Calculated properties

Task: estimate the r²SCAN+D3(BJ)-ATM+SOC result for Br6C6 [P2_1/c] ((100) biaxial strain, ε∥ = +1.5%, ε⊥ = 0).
Answer: direction-averaged hole mass mh (harmonic mean) 2.440 m0

Q: What does r²SCAN give for Br2I2K2Te [Amm2] (remark: doubtful)?
A: The direction-averaged hole mass mh (harmonic mean) is 3.162 m0.

Q: What does GLLB-SC give for lithium cyanide (LiCN) [Pnma] (remark: doubtful)?
A: The direction-averaged hole mass mh (harmonic mean) is 5.529 m0.

Q: What does r²SCAN give for In2Ga3P4As [Cm]?
A: The direction-averaged hole mass mh (harmonic mean) is 0.200 m0.

Q: What does LDA give for gallium trichloride (GaCl3) [P2_1/c] (under 8 GPa pressure)?
A: The direction-averaged hole mass mh (harmonic mean) is 1.191 m0.

Q: What does HSE06+D3(BJ) give for C3H6N8 [P-1] (remark: doubtful)?
A: The direction-averaged hole mass mh (harmonic mean) is 2.694 m0.

Task: estimate the r²SCAN result for AsO6SbSr [P-31c] (remark: doubtful).
Answer: direction-averaged hole mass mh (harmonic mean) 4.609 m0

Q: What does LDA give for C16H12O2 [P2_1]?
A: The direction-averaged hole mass mh (harmonic mean) is 3.931 m0.